crystal  space group  system  method  result
Al4CO4  Cmc21  +1.5% uniaxial strain along [001]  CHGNet 0.3.0 (machine-learned potential)  lowest optical phonon at the zone centre (negative if imaginary) 111.1 cm⁻¹
ordered AuIn₀.₅Al₁.₅  P4̄m2  -  DFT (PBEsol)  lowest optical phonon at the zone centre (negative if imaginary) 69.65 cm⁻¹; resistivity from phonons at 300 K (in the basal plane) 6.504 μΩ cm; resistivity from phonons at 300 K (along c) 7.336 μΩ cm; electron-phonon coupling constant λ 0.347; electrons' mean free path at 300 K 17.59 nm